Within PBEsol+DMFT, the (110) surface of tetragonal BiNiO4 [No. 109] (t_film = 7.1 Å) is found to have a max. long-lived d moment (PM state) of 0.934 Bohr magnetons and an instantaneous d-shell moment (maximum over sites) of 1.398 Bohr magnetons. hexagonal V2NbTaN4 [No. 187] was studied in PBEsol+DMFT, where its max. long-lived d moment (PM state) equals 0.120 Bohr magnetons and its instantaneous d-shell moment (maximum over sites) equals 1.696 Bohr magnetons. Within PBEsol+DMFT, tetragonal Cu2CoTi2 [No. 139] is found to have a max. long-lived d moment (PM state) of 0.518 Bohr magnetons, an instantaneous d-shell moment (maximum over sites) of 1.650 Bohr magnetons and an effective mass enhancement of 1.424. Within PBEsol+DMFT, the (100) surface of tetragonal Zr2Mn2CGe2 [No. 139] (t_film = 3.8 Å) is found to have a max. long-lived d moment (PM state) of 3.853 Bohr magnetons and an instantaneous d-shell moment (maximum over sites) of 3.956 Bohr magnetons. Within PBEsol+DMFT, L12 Ni3Mn is found to have a max. long-lived d moment (PM state) of 3.439 Bohr magnetons and an instantaneous d-shell moment (maximum over sites) of 3.619 Bohr magnetons. Within PBEsol+DMFT, the (101) surface of tetragonal Ga3Ti5 [No. 140] (t_film = 4.4 Å) is found to have a max. long-lived d moment (PM state) of 0.642 Bohr magnetons, an instantaneous d-shell moment (maximum over sites) of 1.780 Bohr magnetons and an effective mass enhancement of 1.417. Sc3Ti3FeSb2 [P-62m] was studied in PBEsol+DMFT, where its max. long-lived d moment (PM state) equals 0.463 Bohr magnetons, its instantaneous d-shell moment (maximum over sites) equals 1.841 Bohr magnetons and its effective mass enhancement equals 1.227. Within PBEsol+DMFT, K substituting for Ba in cubic perovskite BaMoO3 [Pm-3m] (12.5% K) is found to have a max. long-lived d moment (PM state) of 0.418 Bohr magnetons and an instantaneous d-shell moment (maximum over sites) of 1.756 Bohr magnetons.